DFT (r2SCAN) predicts that ordered Hg0.5Cd0.25Zn0.25S (I-42m) (remark: signs depend on the cell's orientation) has a piezoelectric stress coefficient (e14) of -0.56 C/m² and a piezoelectric stress coefficient (e36) of -0.37 C/m².
DFT (r2SCAN) gives Ba(SCN)2 (C2/c) a vibrational free energy (50 K) of 81 meV/atom, a vibrational free energy (100 K) of 77 meV/atom, a vibrational free energy (200 K) of 59 meV/atom, a vibrational free energy (298 K) of 32 meV/atom, a vibrational free energy (600 K) of -83 meV/atom and a vibrational free energy (1000 K) of -288 meV/atom.
DFT (r2SCAN) predicts that Mg3N2 (P6_3/mmc) has an electron Frohlich coupling of 0.799, an electron polaron binding of 54 meV, an electron polaron mass of 0.23 m_e and a mean longitudinal polar phonon of 66 meV.
r2SCAN + spin-orbit coupling predicts that GaSbS3 (Pnma) has a undoped Seebeck coefficient with scattering by density of states (900 K) of -887 μV/K.